Calculated properties

monoclinic HfVO4 (hafnium vanadium oxide) [P2_1, no. 4], (100) face, film thickness 4.8 Å | r2SCAN meta-GGA | largest spin moment on one atom: 0.672 μB
orthorhombic dipotassium nickel tetrafluoride [Fmmm, no. 69] | r2SCAN meta-GGA | largest spin moment on one atom: 1.708 μB; vs expt.: K2NiF4 (K2NiF4 type, I4/mmm): ordered moment = 2 μB (for Ni)
orthorhombic WTi3O8 (tungsten titanium oxide) [C222, no. 21] | r2SCAN meta-GGA | largest spin moment on one atom: 0.618 μB
4H-SiC [P63mc], neutral C vacancy (site 1 of 2), 72-atom cell | DFT (PBEsol) | largest spin moment on one atom: 0.340 μB
monoclinic Na5ReO6 (sodium rhenium oxide) [C2/m, no. 12], Mg_Na center (site 1 of 3), 20% Mg-doped | DFT (PBE) (remark: doubtful) | largest spin moment on one atom: 0.780 μB
cubic caesium hexafluoromanganate(IV) [Fm-3m, no. 225] | HSE06 hybrid DFT | largest spin moment on one atom: 2.879 μB
LiLa2FeO6 [R-3], Co substituting for Fe, 1 in 4 | DFT (PBEsol) (remark: doubtful) | largest spin moment on one atom: 2.179 μB
orthorhombic La4CuNiO8 (lanthanum copper nickel oxide) [Cmmm, no. 65] | r2SCAN meta-GGA | largest spin moment on one atom: 0.441 μB
AgFeMo2O8 [P2] | DFT (PBE) (remark: not the ground state) | largest spin moment on one atom: 3.589 μB
ReO3-type tungstia, N_O center, 8.33% N-doped | r2SCAN meta-GGA (remark: doubtful) | largest spin moment on one atom: 0.592 μB
β-Cu2P2O7 [C2/m] | r2SCAN meta-GGA | largest spin moment on one atom: 0.726 μB
cubic Mg3NiO4 (magnesium nickel oxide) [Pm-3m, no. 221] | HSE06 hybrid DFT (remark: not the ground state; doubtful) | largest spin moment on one atom: 1.745 μB
trigonal MnZnS2 (manganese zinc sulfide) [P3m1, no. 156] | HSE06 hybrid DFT (remark: not the ground state) | largest spin moment on one atom: 4.479 μB
tetragonal lithium manganese(II) phosphate (100) [I-4, no. 82], film thickness 7.2 Å | DFT-LDA | largest spin moment on one atom: 4.560 μB
GeHf2O6 [C222], N substituting for O (next to 2 Hf), 4.17% N | DFT (PBE) (remark: doubtful) | largest spin moment on one atom: 0.526 μB
orthorhombic Al4PAs2Sb [Pmm2, no. 25], neutral Vac_Sb center, supercell of 32 atoms | r2SCAN meta-GGA (remark: doubtful: the result may have an error that comes from the set-up or the analysis) | largest spin moment on one atom: 0.063 μB
rhombohedral NiBrI [R3m, no. 160], Cl_I center, on 1 of 8 sublattice sites | PBE+D3(BJ) | largest spin moment on one atom: 1.306 μB
trigonal TiMoN2 (titanium molybdenum nitride) [P3m1, no. 156] | DFT (PBE) (remark: doubtful) | largest spin moment on one atom: 0.171 μB
hexagonal La2O3 [P-3m1], N substituting for O (6-fold site), under +1% of biaxial strain in the (0001) plane, 1 in 18 | DFT (PBE) | largest spin moment on one atom: 0.531 μB
calcite-type manganous carbonate | LDA+U | largest spin moment on one atom: 4.603 μB; vs expt.: ordered moment = 5 μB (calcite, for Mn)
tetragonal Ba2TiRuO6 (barium titanium ruthenium oxide) [P4/mmm, no. 123] | HSE06 hybrid DFT | largest spin moment on one atom: 1.372 μB
Sr2MnO4 [I4/mmm] | PW91 | largest spin moment on one atom: 2.526 μB; vs expt.: ordered moment = 2.42 μB (K2NiF4 type, for Mn, along c, neutron diffraction)
HfZrGeTiO8 [I-4], Nb substituting for Hf, 1 in 4 | DFT (PBEsol) (remark: doubtful) | largest spin moment on one atom: 0.499 μB
trigonal MgZn2O3 (magnesium zinc oxide) [P3m1, no. 156], N_O center (next to 3 Mg and 1 Zn), 16.7% N-doped | r2SCAN meta-GGA (remark: doubtful) | largest spin moment on one atom: 0.668 μB
cubic sodium hexafluorocobaltate [Fm-3m, no. 225] | MS2 | largest spin moment on one atom: 3.200 μB
cubic Co5O8 (cobalt oxide) [F-43m, no. 216] | DFT (PBEsol) | largest spin moment on one atom: 2.524 μB
monoclinic HfTi2VO8 (hafnium titanium vanadium oxide) [P2, no. 3] | DFT (PBEsol) | largest spin moment on one atom: 0.702 μB
Gd2LuScO6 [P21/c] | DFT (PBE) | largest spin moment on one atom: 6.785 μB | energy of mixing from GdScO3 and GdLuO3 in the Pnma structure: 5.572 meV/atom
tetragonal hafnium(IV) silicate [I4_1/amd, no. 141], Nb_Hf center, 12.5% Nb-doped | DFT (PBE) (remark: doubtful) | largest spin moment on one atom: 0.774 μB
GeCr2SiTe6 [R3], sheet, 2 layers | HSEsol | largest spin moment on one atom: 3.312 μB
monoclinic InAl5N6 (indium aluminum nitride) [Cm, no. 8], neutral Vac_Al center (site 3 of 5), supercell of 24 atoms | DFT (PBE) | largest spin moment on one atom: 0.757 μB
brucite-type H2FeO2, free-standing 2D crystal, 3L | r2SCAN+rVV10 | largest spin moment on one atom: 3.674 μB